Simulation summary

r2SCAN+rVV10 run on F-covered Cu(110) at a coverage of 5.6 F atoms/nm², starting from the clean surface, in-plane supercell area: 0.72 nm2 (remark: from a provisional projection) finished: initial-state average ICOHP of the back bonds to Cu left unbroken, for surface Cu that gains 1 added F neighbors = -0.93 eV, ICOHP_avg,after of retained Cu–Cu back bonds for surface Cu coordinated by 1 added F = -0.83 eV